r2SCAN gives Zr4ZnC2 (Cmcm) a principal EFG component V_zz at the Zn site of -2.66 ×10²¹ V/m², a Zn-site field-gradient asymmetry parameter of 0.60, a size of the Zn NMR quadrupolar coupling C_Q of 7.84 MHz, a Zn NQR frequency ν_NQR (highest line) of 2.22 MHz, a principal EFG component V_zz at the C site of 0.31 ×10²¹ V/m² and a C-site field-gradient asymmetry parameter of 0.68.
r²SCAN+U gives Cr2VO6 (#136) a first-neighbor distance r(V–O) of 1.86 Å and a first-neighbor distance r(Cr–O) of 1.91 Å.
r²SCAN+rVV10 shifted to the HSE06 gap gives C11H18O4 (#4) a direct absorption onset at α = 1 μm⁻¹ of 6.25 eV, a calculated blueshift of the absorption onset from the bandgap of 0.08 eV, a direct absorption onset at α = 10 μm⁻¹ of 6.55 eV, an optical absorption coefficient for vertical transitions at a wavelength of 589 nm of 0.00 per μm and an ideal solar cell efficiency for a 0.5 μm thick absorber with direct absorption only of 0.0 %.
r2SCAN predicts that SrNiRuGa2 (#119) has an electron occupation of the 4p subshell per gallium atom of 2.4 and an occupied Ga 4p band centre relative to E_F of -2.51 eV.
r2SCAN gives Fe2Co3Zn (Cmmm) a calculated E_gap of 0.00 eV.
r2SCAN gives Mg3Au2Zn (Cmmm) a N(E_F) including spin-orbit coupling of 0.27 per eV per atom.
r²SCAN+rVV10 gives YTaS4 (#15) a C46 of 1.1 GPa.
r²SCAN+SOC predicts that Mn8N (#136) has a magnetocrystalline anisotropy coefficient of 0.33 MJ/m³ and an E_MAE of 0.031 meV per magnetic atom.
r²SCAN+rVV10 gives TiNbSe (#129) a modulus of rigidity of 45.8 GPa, an elastic modulus of 113 GPa, a Poisson coefficient of 0.23, a density ρ of 6.55 g/cc, an inverse volume compressibility of 55.2 GPa and a universal elastic anisotropy (A_U) of 2.5.
r²SCAN+rVV10 predicts that BiMnSe2 (#166) has a Bi-6s N(E_F) per eV per Bi atom of 0.030, a Bi-6p N(E_F) per eV per Bi atom of 0.47, a Mn-3d N(E_F) per eV per Mn atom of 0.33 and a Se-4p N(E_F) per eV per Se atom of 0.39.
r2SCAN gives Ti2WAl (#225) an interband ε_2 at 3 eV of 16 and an interband ε_2 at 5 eV of 10.
r2SCAN predicts that MgMn3Ru3P4 (#187) has an average Bader charge of Mg of 1.67 e, an average Bader charge of Mn of 0.81 e, an average Bader charge of Ru of -0.29 e and an average Bader charge of P of -0.81 e.